[DFT-r2SCAN] Al2WO6 in P-31m, No. 162: average phonon frequency of the Al atoms = 417 cm-1, average phonon frequency of the W atoms = 207 cm-1, average phonon frequency of the O atoms = 516 cm-1
[DFT-r2SCAN] HfZrO4 in Cmmm, No. 65: average phonon frequency of the Hf atoms = 153 cm-1, average phonon frequency of the Zr atoms = 219 cm-1, average phonon frequency of the O atoms = 433 cm-1
[r²SCAN+rVV10] CsGdMnSe3 in Cmcm, No. 63: average phonon frequency of the Cs atoms = 56 cm-1, average phonon frequency of the Gd atoms = 104 cm-1, average phonon frequency of the Mn atoms = 172 cm-1, average phonon frequency of the Se atoms = 133 cm-1
[DFT-r2SCAN] Mn3AlB4 in Pmmm, No. 47: average phonon frequency of the Mn atoms = 238 cm-1, average phonon frequency of the Al atoms = 299 cm-1, average phonon frequency of the B atoms = 612 cm-1
[r²SCAN+rVV10] TlV3O6(SeO3)2 in P63, No. 173: average phonon frequency of the Tl atoms = 32 cm-1, average phonon frequency of the V atoms = 365 cm-1, average phonon frequency of the Se atoms = 262 cm-1, average phonon frequency of the O atoms = 450 cm-1
[DFT-r2SCAN] CaP2S6 in C2/c, No. 15: average phonon frequency of the Ca atoms = 147 cm-1, average phonon frequency of the P atoms = 393 cm-1, average phonon frequency of the S atoms = 236 cm-1
[DFT-r2SCAN] Na5Al(PO4)2F2 in P-3, No. 147: average phonon frequency of the Na atoms = 193 cm-1, average phonon frequency of the Al atoms = 433 cm-1, average phonon frequency of the P atoms = 652 cm-1, average phonon frequency of the O atoms = 505 cm-1, average phonon frequency of the F atoms = 309 cm-1
[DFT-r2SCAN] Ca2ZrO4 in Pbam: average phonon frequency of the Ca atoms = 236 cm-1, average phonon frequency of the Zr atoms = 219 cm-1, average phonon frequency of the O atoms = 402 cm-1
[r²SCAN+rVV10] ZrOTe in P4/nmm, No. 129: average phonon frequency of the Zr atoms = 186 cm-1, average phonon frequency of the O atoms = 443 cm-1, average phonon frequency of the Te atoms = 106 cm-1
[DFT-r2SCAN] ZnZrF6 in R-3, No. 148: average phonon frequency of the Zn atoms = 192 cm-1, average phonon frequency of the Zr atoms = 242 cm-1, average phonon frequency of the F atoms = 279 cm-1
[DFT-r2SCAN] SrBiCuOSe2 in P21/m, No. 11: average phonon frequency of the Sr atoms = 120 cm-1, average phonon frequency of the Bi atoms = 86 cm-1, average phonon frequency of the Cu atoms = 93 cm-1, average phonon frequency of the O atoms = 374 cm-1, average phonon frequency of the Se atoms = 126 cm-1
[r²SCAN+U] K3Co2F7 in C2: average phonon frequency of the K atoms = 129 cm-1, average phonon frequency of the Co atoms = 232 cm-1, average phonon frequency of the F atoms = 245 cm-1
[DFT-r2SCAN] RbLiZn2O3 in P42/mnm: average phonon frequency of the Rb atoms = 96 cm-1, average phonon frequency of the Li atoms = 484 cm-1, average phonon frequency of the Zn atoms = 184 cm-1, average phonon frequency of the O atoms = 391 cm-1
[DFT-r2SCAN] BaRh2O6 in P-31m, No. 162: average phonon frequency of the Ba atoms = 82 cm-1, average phonon frequency of the Rh atoms = 255 cm-1, average phonon frequency of the O atoms = 420 cm-1
[r²SCAN+rVV10] hexagonal antiperovskite Ba3SbN: average phonon frequency of the Ba atoms = 82 cm-1, average phonon frequency of the Sb atoms = 74 cm-1, average phonon frequency of the N atoms = 306 cm-1
[DFT-r2SCAN] Y3SbO7 in P-1, No. 2: average phonon frequency of the Y atoms = 189 cm-1, average phonon frequency of the Sb atoms = 246 cm-1, average phonon frequency of the O atoms = 431 cm-1
[DFT-r2SCAN] Ti5TaC6 in C2/m, No. 12: average phonon frequency of the Ti atoms = 299 cm-1, average phonon frequency of the Ta atoms = 165 cm-1, average phonon frequency of the C atoms = 598 cm-1
[DFT-r2SCAN] YAgSe2 in P-421m, No. 113: average phonon frequency of the Ag atoms = 72 cm-1, average phonon frequency of the Y atoms = 131 cm-1, average phonon frequency of the Se atoms = 137 cm-1
[r²SCAN+U] ZnCoFe4O8 in F-43m, No. 216: average phonon frequency of the Zn atoms = 184 cm-1, average phonon frequency of the Co atoms = 210 cm-1, average phonon frequency of the Fe atoms = 249 cm-1, average phonon frequency of the O atoms = 444 cm-1
[DFT-r2SCAN] spinel Y2MgS4: average phonon frequency of the Y atoms = 149 cm-1, average phonon frequency of the Mg atoms = 229 cm-1, average phonon frequency of the S atoms = 229 cm-1
[r²SCAN+U] GaCr(BO3)2 in R-3, No. 148: average phonon frequency of the Ga atoms = 228 cm-1, average phonon frequency of the Cr atoms = 321 cm-1, average phonon frequency of the B atoms = 905 cm-1, average phonon frequency of the O atoms = 557 cm-1
[r²SCAN+U] Cs5CdNi4F15 in P63/mmc, No. 194: average phonon frequency of the Cs atoms = 69 cm-1, average phonon frequency of the Cd atoms = 138 cm-1, average phonon frequency of the Ni atoms = 232 cm-1, average phonon frequency of the F atoms = 259 cm-1
[DFT-r2SCAN] ScAlTeO6 in P-31c: average phonon frequency of the Sc atoms = 256 cm-1, average phonon frequency of the Al atoms = 425 cm-1, average phonon frequency of the Te atoms = 268 cm-1, average phonon frequency of the O atoms = 494 cm-1
[DFT-r2SCAN] BaZn2P2 in I4/mmm: DOS-weighted average phonon frequency ωav = 164 cm-1, TD derived from the average phonon frequency = 314 K, width of the largest phonon bandgap = 33 cm-1, zero-point energy = 30.4 meV atom⁻¹, isochoric specific heat capacity (298 K) = 0.354 kJ/(kg K)